- GaAu8Mn2 (C2/m): r2SCAN meta-GGA V/N 17.0 A^3/atom
- Y11Ni4Al9 (Cmmm): r2SCAN meta-GGA V/N 21.6 A^3/atom
- RuCoBaAs2 (I-4m2): r2SCAN meta-GGA V/N 20.5 A^3/atom
- AgPd4La (F-43m): r2SCAN meta-GGA V/N 18.4 A^3/atom